| Crystal | Symmetry | Method | Total magnetic moment per atom [Bohr magnetons per atom] |
|---|---|---|---|
| tetragonal uranium osmium beryllium silicide UOs2BeSi | No. 129 | DFT-r2SCAN | 0.41 |
| tetragonal cesium strontium bromide CsSr2Br5 | No. 140 | HSEsol | 0.00 |
| TaCo2Ir | I4/mmm | DFT-r2SCAN | 0.00 |
| rhombohedral lanthanum iridium boride La2Ir5B2 | No. 166 | DFT-r2SCAN | 0.00 |
| orthorhombic lithium europium fluoride LiEuF3 | No. 62 | DFT-r2SCAN | 1.40 |
| orthorhombic yttrium iron chromium nitride Y3FeCrN5 | No. 44 | DFT-r2SCAN | 0.00 |
| Ca2Zn3SiP2 | P63/mmc | DFT-r2SCAN | 0.00 |
| cubic ZrBa2GeO6 | No. 225 | DFT-r2SCAN | 0.00 |